DFT results

Calculations on Al2 Th1 (space group P6/mmm) with r²SCAN yield a density of states within about 0.2 eV of the Fermi level of 0.205 states/eV per atom and a mean Fermi velocity of 4.432 10⁵ m/s.

With r²SCAN, we obtain for the (101) surface of L10 PdZn (space group P4/mmm) (8.9 Å film) (remark: doubtful) a density of states within about 0.2 eV of the Fermi level of 0.289 states/eV per atom.

Calculations on a (001)-oriented surface of Ge1 W1 (space group P2_13) (7.5 Å thick film) with r²SCAN yield a density of states within about 0.2 eV of the Fermi level of 0.468 states/eV per atom.

With LDA, we obtain for rock-salt ZrC (space group Fm-3m) a density of states within about 0.2 eV of the Fermi level of 0.156 states/eV per atom and a mean Fermi velocity of 5.620 10⁵ m/s.

With GGA-PBE, we obtain for a (10-10) film of N3 Ta2 W1 (around 9 Å in thickness, indices relative to the ordered structure's axes, outermost N exchanged for P) a density of states within about 0.2 eV of the Fermi level of 0.553 states/eV per atom.

Calculations on a (001) film of Ag1 Cu1 (≈9-Å-thick layer) with LDA yield a density of states within about 0.2 eV of the Fermi level of 0.267 states/eV per atom.

Calculations on a (110) film of Ru1 Sc1 (≈9 Å thick, Sc → Al substitution at the outermost Sc sites) with LDA+SOC yield a density of states within about 0.2 eV of the Fermi level of 1.050 states/eV per atom.

Calculations on a (110)-oriented surface of Ge1 Ir1 Ru1 Si1 (space group P4mm) (6.2 Å thick film) with r²SCAN yield a density of states within about 0.2 eV of the Fermi level of 0.564 states/eV per atom.

Calculations on Co1 Ge1 Pt1 Si1 (space group P2_1) with LDA yield a density of states within about 0.2 eV of the Fermi level of 0.383 states/eV per atom.

Calculations on a (001)-oriented surface of Co1 Mn1 Si1 (space group Pnma) (13.6 Å thick film) with GGA-PBE yield a density of states within about 0.2 eV of the Fermi level of 0.759 states/eV per atom, a spin polarisation near the Fermi level of -44.47 % and a largest spin moment on one atom of 3.641 μB.

Calculations on 3R-niobium disulphide with LDA yield a density of states within about 0.2 eV of the Fermi level of 0.857 states/eV per atom and a mean Fermi velocity of 2.553 10⁵ m/s.

With PBE+D2, we obtain for a sheet of TiZrPTe2 (space group R3m) (2 layers) a density of states within about 0.2 eV of the Fermi level of 0.470 states/eV per atom.

With GGA-PBEsol, we obtain for the (100) surface of Ti2VMoN2 (space group Imm2) (4.0 Å film) a density of states within about 0.2 eV of the Fermi level of 0.919 states/eV per atom.

With WC, we obtain for a (11-20)-oriented surface of Al1 Si1 Sr1 (space group P-6m2) (10.6 Å thick film) a density of states within about 0.2 eV of the Fermi level of 0.428 states/eV per atom.

With LDA, we obtain for a (001)-oriented surface of FeSb2 (iron diantimonide) (space group Pnnm) (7.8 Å thick film) (remark: doubtful) a density of states within about 0.2 eV of the Fermi level of 0.952 states/eV per atom.

With GGA-PBE, we obtain for a (010)-oriented surface of Hf1 N3 Nb1 Ti1 (space group Imm2) (8.7 Å thick film) a density of states within about 0.2 eV of the Fermi level of 0.441 states/eV per atom.

Calculations on a (0001) film of Ag2 Cu1 (around 13 Å thick, {111} surface in the parent cubic setting, substitutional Au on the outermost Ag sites) with r²SCAN yield a density of states within about 0.2 eV of the Fermi level of 0.269 states/eV per atom.

With GGA-PBEsol, we obtain for WC-type molybdenum phosphide a density of states within about 0.2 eV of the Fermi level of 0.383 states/eV per atom and a mean Fermi velocity of 6.318 10⁵ m/s.

Calculations on the (010) surface of TiPdSi2 (space group P21/m) (3.5 Å film) with GGA-PBE yield a density of states within about 0.2 eV of the Fermi level of 0.740 states/eV per atom.

Calculations on the (10-10) surface of HfNbC2 (space group R-3m) (3.7 Å film) with GGA-PBEsol yield a density of states within about 0.2 eV of the Fermi level of 0.318 states/eV per atom.

With GGA-PBE, we obtain for a (11-20)-oriented surface of ZnSnN2 (zinc tin nitride) (space group P-6m2) (3.7 Å thick film) a density of states within about 0.2 eV of the Fermi level of 0.234 states/eV per atom.

Calculations on germanium-IV with PW91 yield a density of states within about 0.2 eV of the Fermi level of 0.190 states/eV per atom.

Calculations on a (10-10)-oriented surface of Mo1 N2 Ta1 (space group P-3m1) (9.9 Å thick film) with GGA-PBEsol yield a density of states within about 0.2 eV of the Fermi level of 0.413 states/eV per atom.

With GGA-PBE, we obtain for Cd1 Cu2 La2 (space group Cmmm) a density of states within about 0.2 eV of the Fermi level of 0.926 states/eV per atom.